Simulation summary

According to PBEsol, ScSn$_{2}$BiO$_{6}$ (space group P4/mmm, tetragonal) has a density ρ of 6.970 g/cm3, a ⟨d$_{NN}$⟩ of 2.182 Å, a lattice parameter along the a axis of 4.129 Å, a lattice parameter c of 8.208 Å and a mean Sn-site bond distance (CN = 12) of 2.926 Å.

At the r2SCAN level, GaAlNAs (space group R3m, rhombohedral) shows a density ρ of 4.647 g/cm3, a ⟨d$_{NN}$⟩ of 2.058 Å, a lattice parameter along the a axis of 3.591 Å, a lattice parameter c of 17.82 Å and a mean N-site bond distance (CN = 4) of 2.080 Å.

At the rVV10 level, ordered PbS$_{0.5}$Se$_{0.5}$ (space group P4mm, tetragonal) shows a density ρ of 7.523 g/cm3, a ⟨d$_{NN}$⟩ of 2.999 Å, a lattice parameter along the a axis of 4.334 Å, a lattice parameter c of 6.173 Å and a mean Pb-site bond distance (CN = 3) of 3.044 Å.

According to PBE, LuH$_{2}$Cl (space group P6/mmm, hexagonal) has a density ρ of 5.672 g/cm3, a ⟨d$_{NN}$⟩ of 2.261 Å, a lattice parameter along the a axis of 3.737 Å, a lattice parameter c of 5.143 Å and a mean Lu-site bond distance (CN = 6) of 2.158 Å.

At the PBEsol level, cobalt monosilicide (space group Pmmn, orthorhombic) shows a density ρ of 6.639 g/cm3, a ⟨d$_{NN}$⟩ of 2.322 Å, a lattice parameter along the a axis of 2.707 Å, a b lattice parameter of 3.391 Å, a lattice parameter c of 4.742 Å and a shortest distance between cobalt and a neighbouring atom of 2.322 Å. Experimentally, CoSi (P213) has a density of 6.56 g/cm³ (300 K).

At the PBEsol level, ordered In$_{0.5}$Ga$_{1.5}$O$_{3}$ (space group R$\bar{3}$, rhombohedral) (ordered, space group R$\bar{3}$, 12% unlike pairs) shows a density ρ of 6.668 g/cm3, a ⟨d$_{NN}$⟩ of 1.953 Å, a lattice parameter along the a axis of 5.126 Å and a lattice parameter c of 27.58 Å.

At the PBEsol level, Zn5S4Te (space group I-4m2) shows a density ρ of 4.647 g/cm3, a ⟨d$_{NN}$⟩ of 2.363 Å, a lattice parameter along the a axis of 3.905 Å, a lattice parameter c of 27.32 Å and a mean Zn-site bond distance (CN = 4) of 2.386 Å.

According to PBEsol, MgHgSeTe (space group P3m1, trigonal) has a density ρ of 5.798 g/cm3, a ⟨d$_{NN}$⟩ of 2.650 Å, a lattice parameter along the a axis of 4.447 Å, a lattice parameter c of 7.215 Å and a mean Mg-site bond distance (CN = 4) of 2.709 Å.

At the r²SCAN+rVV10 level, GaB$_{5}$N$_{5}$As (space group P3m1, trigonal) shows a density ρ of 3.931 g/cm3, a ⟨d$_{NN}$⟩ of 1.679 Å, a lattice parameter along the a axis of 2.606 Å, a lattice parameter c of 19.30 Å and a mean As-site bond distance (CN = 3) of 2.271 Å.

According to PBEsol, B7P3Sb4 (space group R3m) has a density ρ of 5.130 g/cm3, a ⟨d$_{NN}$⟩ of 2.068 Å, a lattice parameter along the a axis of 3.497 Å, a lattice parameter c of 60.11 Å and a mean B-site bond distance (CN = 4) of 2.146 Å.

According to PBE, C15 TaCo$_{2}$ (+3.6% axial strain in the [001] direction) has a density ρ of 12.82 g/cm3, a ⟨d$_{NN}$⟩ of 2.495 Å, a minimum first-shell coordination distance d$_{min}$ of Co of 2.355 Å, a distance from Co to its farthest first-shell neighbor of 2.411 Å and a mean ε$_{trans}$ of -1.059 %. Experimentally, unstrained TaCo2 (α, MgZn2 type, P63/mmc) has a density of 12.73 g/cm³ (X-ray density, X-ray diffraction).

At the LDA level, Hf$_{2}$CN (space group R$\bar{3}$m, rhombohedral) shows a density ρ of 13.73 g/cm3, a ⟨d$_{NN}$⟩ of 2.259 Å, a lattice parameter along the a axis of 3.201 Å, a lattice parameter c of 15.67 Å and a mean Hf-site bond distance (CN = 6) of 2.263 Å.

At the PBE level, HfPbCSn (space group P3m1, trigonal) shows a density ρ of 9.722 g/cm3, a ⟨d$_{NN}$⟩ of 2.472 Å, a lattice parameter along the a axis of 3.458 Å, a lattice parameter c of 17.04 Å and a first-shell ⟨d⟩ at the Hf site of 3.109 Å.

At the r2SCAN level, spinel CdRh$_{2}$O$_{4}$ shows a density ρ of 7.413 g/cm3, a ⟨d$_{NN}$⟩ of 2.075 Å, a lattice parameter along the a axis of 8.815 Å and a mean Cd-site bond distance (CN = 4) of 2.186 Å. In experiments on CdRh2O4 (Fd-3m), a = 8.781 Å (spinel).

At the PBEsol level, Hf$_{2}$NbCN$_{2}$ (space group Imm2, orthorhombic) shows a density ρ of 11.98 g/cm3, a ⟨d$_{NN}$⟩ of 2.220 Å, a lattice parameter along the a axis of 3.175 Å, a b lattice parameter of 4.483 Å, a lattice parameter c of 9.542 Å and a mean Hf-site bond distance (CN = 6) of 2.241 Å.

At the PBEsol level, SnOSe (space group Cm, monoclinic) shows a density ρ of 5.812 g/cm3, a ⟨d$_{NN}$⟩ of 2.320 Å, a lattice parameter along the a axis of 11.74 Å, a b lattice parameter of 7.001 Å, a lattice parameter c of 6.876 Å and a β angle of the conventional unit cell of 120.3 °.

According to PBE, GeHfO4 (space group Cmmm) has a density ρ of 7.678 g/cm3, a ⟨d$_{NN}$⟩ of 1.961 Å, a lattice parameter along the a axis of 6.591 Å, a b lattice parameter of 6.719 Å, a lattice parameter c of 3.078 Å and a mean Hf-site bond distance (CN = 6) of 2.085 Å.

At the r2SCAN level, ordered In$_{0.5}$Ga$_{0.5}$As (space group Fdd2, orthorhombic) shows a density ρ of 5.446 g/cm3 and a ⟨d$_{NN}$⟩ of 2.508 Å.

According to PBEsol, Sc2Sb2SeSTe4 (space group Imm2) has a density ρ of 5.893 g/cm3, a ⟨d$_{NN}$⟩ of 2.858 Å, a lattice parameter along the a axis of 4.056 Å, a b lattice parameter of 5.960 Å, a lattice parameter c of 22.26 Å and a mean Sc-site bond distance (CN = 6) of 2.939 Å.

At the r2SCAN level, Ti$_{6}$FeTeS (space group P$\bar{6}$, hexagonal) shows a density ρ of 5.868 g/cm3, a ⟨d$_{NN}$⟩ of 2.507 Å, a lattice parameter along the a axis of 7.039 Å, a lattice parameter c of 3.316 Å and a mean Ti-site bond distance (CN = 2) of 2.475 Å.

According to PBEsol, TiWSi4 (space group Amm2) has a density ρ of 6.905 g/cm3, a ⟨d$_{NN}$⟩ of 2.554 Å, a lattice parameter along the a axis of 3.873 Å, a b lattice parameter of 3.347 Å, a lattice parameter c of 12.76 Å and a mean W-site bond distance (CN = 10) of 2.617 Å.

According to PBE, LiAu2 (space group P-3m1) has a density ρ of 13.23 g/cm3, a ⟨d$_{NN}$⟩ of 2.712 Å, a lattice parameter along the a axis of 2.905 Å, a lattice parameter c of 6.884 Å and a mean Au-site bond distance (CN = 12) of 2.908 Å.

According to PBEsol, Pd2Ni6GeSi3 (space group Pm) has a density ρ of 8.496 g/cm3, a ⟨d$_{NN}$⟩ of 2.315 Å, a lattice parameter along the a axis of 5.278 Å, a b lattice parameter of 3.732 Å, a lattice parameter c of 7.163 Å and a β angle of the conventional unit cell of 90.57 °.

At the PBEsol level, CaZn$_{3}$S$_{3}$Se (space group P3m1, trigonal) shows a density ρ of 3.806 g/cm3, a ⟨d$_{NN}$⟩ of 2.369 Å, a lattice parameter along the a axis of 3.943 Å, a lattice parameter c of 13.33 Å and a mean Ca-site bond distance (CN = 4) of 2.656 Å.